* orthorhombic Zr$_2$SnPbH$_6$ [Amm2, no. 38]: DFT (PBE) (remark: doubtful: the cell and its end members may not have kept one structure) mixing enthalpy with respect to Cmcm ZrSnH$_3$ and Cmcm ZrPbH$_3$ 3.973 meV per atom